BaSrZr₂O₆ (space group Amm2), biaxially strained by -1% in the (001) plane by DFT (LDA) => strain energy per atom 2.973 meV/atom, average in-plane stress (σxx + σyy)/2 (tensile > 0) -3.299 GPa
Pt by EAM (force field) => polycrystalline shear modulus in the Voigt-Reuss-Hill approximation 62.11 GPa, polycrystalline Young's modulus (Hill) 173.5 GPa, elastic stiffness coefficient c11 341.8 GPa, elastic stiffness coefficient c12 250.0 GPa, elastic stiffness coefficient c44 76.06 GPa [measured: shear modulus = 64 GPa (approximate, depends on sample preparation), Young's modulus = 167 GPa (polycrystal, drawn), C11 = 347 GPa (fcc), C12 = 250.7 GPa (single crystal, 300 K), C44 = 76.5 GPa (single crystal, 300 K)]
Ta₂Nb₂WC₅ (space group R3̄m), (0001) biaxial strain, ε∥ = +2%, ε⊥ = 0 by DFT-PBEsol (remark: doubtful: the k-mesh, or the interpolation on it, may be too coarse) => D(E) averaged from about 0.2 eV below to about 0.2 eV above EF 0.389 states/eV per atom
GaAl₃P₂Sb₂ (space group R3m) by DFT-PBE => length of lattice vector a 4.152 angstrom, unit-cell parameter c 40.80 angstrom, theoretical density 3.731 g cm⁻³, average nearest-neighbor distance 2.483 angstrom
TiSnS2Se2 (space group Pm) by SCAN (remark: doubtful: it includes the strain energy of another functional's geometry) => formation enthalpy -0.83 eV/atom
SnGeSi₂O₈ (space group Imm2), biaxially strained by -1% in the (001) plane by DFT-PBEsol => atomic volume 9.2 Å^3/atom
Mg₂Zn₂Si₄P₃N₅ (space group P1), +2% [100] uniaxial strain by PET-OMat-S (machine-learned potential) => strain energy per atom 4.205 meV/atom, σ_uniaxial (tensile > 0) 4.914 GPa
BiSn (space group Fm3̄m) by DFT-PBE => theoretical density 8.418 g cm⁻³, average nearest-neighbor distance 3.185 angstrom, length of lattice vector a 6.371 angstrom, mean distance between the tin site and the 3 closest atoms 3.185 angstrom